Simulation summary

Mg2GeSiAs4 [I-4]
functional: hybrid DFT (HSE06)
remark: without LO-TO splitting
highest-frequency Γ mode without LO–TO splitting: 393 cm^-1